Computed values

| Crystal | System | Functional | Remark | Result |
|---|---|---|---|---|
| alpha-GaN | Al-H pair (Al_Ga–H_i), charge +1, Cs symmetry, local vibrational mode: the 4th highest of 6, mostly of atoms other than the defect's H and Al, in a phonon gap | r²SCAN | its lab check passed, but had no case like this | harmonic wavenumber ν̃ 506 cm^-1 |
| In-Ga-Zn oxide (amorphous, 1:2:1 metal atomic ratio) | Ga atom (neighbours O at 1.94, 1.96, 2.00, 2.03, 2.07 and 2.12 Å; nearest metal Zn at 2.99 Å; 3.47 Å from the defect) at interstitial H (charge 0; as H on metal; nearest metals Zn at 1.7 Å, Zn at 2.6 Å, Ga at 2.9 Å, Ga at 3.2 Å and Zn at 3.3 Å) | LAK on r²SCAN geometries | a learned potential made the glass; the structure isn't a minimum in HSE06; this form is never the stable one in HSE06 | s-orbital spin population in the atom's PAW sphere -0.002 electrons; p-orbital spin population in the atom's PAW sphere -0.002 electrons; d contribution to the atomic spin moment inside the PAW sphere 0.001 electrons |
| MeSO3H adsorbed on bare Cu(111) | coverage 1.14 per nm², intact | rev-vdW-DF2 | - | d_min(O_ads-Cu_surf) 2.21 Å |
| dissociative ionization of gaseous Se(CF3)Cl to SeCl⁺ + CF3 + 2e⁻ by electron impact | - | PBE0-D3(BJ)//ωB97X-D3(BJ) | not checked against measurements | thermodynamic energy threshold E_thr at 0 K 11.69 eV |